Computed values

r2SCAN+rVV10 predicts that the cesium silver lead bromide Cs₃AgPb₂Br₉ in No. 164 has an Ag 4d projected DOS at the Fermi level (states/eV per Ag atom) of 0.70, a Pb 6s projected DOS at the Fermi level (states/eV per Pb atom) of 0.38, a Pb 6p projected DOS at the Fermi level (states/eV per Pb atom) of 0.092 and a Br 4p projected DOS at the Fermi level (states/eV per Br atom) of 0.34.